First-principles data

Calculations on Sc4PtGeO (space group Cmcm) with r2SCAN yield an avg. Im ε_inter for λ from 800 to 2500 nm of 27.
With r2SCAN, we obtain for CaMnOS (space group P63mc) a ΔE_hull of 0.0 meV per atom, a cohesive energy (E_coh) of 4.97 eV per atom and a crystal density of 3.34 g/cm³.
With r2SCAN, we obtain for Y2CoNiAl4 (space group Amm2) an average volume per atom of 18 Å3/atom.
With r²SCAN+rVV10, we obtain for W3MoTe2Se2S4 (space group P3m1) a ΔEf of -0.6 eV per atom.
With r2SCAN, we obtain for NaCuMgF6 (space group P312) a Cu quadrupolar coupling constant CQ (absolute value) of 0.617 MHz, a Cu NQR frequency ν_NQR (highest line) of 0.308 MHz, a Vzz(Mg) of 0.73 ×10²¹ V/m², a quadrupole asymmetry parameter for magnesium of 0.00, a Mg quadrupolar coupling constant CQ (absolute value) of 3.52 MHz and a Mg NQR frequency ν_NQR (highest line) of 1.06 MHz.
With r2SCAN, we obtain for ScInS2 (space group P63/mmc) a stiffness matrix element C11 of 95.8 GPa, a stiffness matrix element C12 of 29.2 GPa, a stiffness matrix element C13 of 27.3 GPa, a stiffness matrix element C33 of 110 GPa and a stiffness matrix element C44 of 24.6 GPa.
With r2SCAN, we obtain for Ba2HfP2N6 (space group R-3m) a ΔEf of -1.2 eV per atom.
Calculations on Cs2RbAsCl6 (space group Fm-3m) with r²SCAN+rVV10 yield a conduction-band effective mass of 0.79 m_e.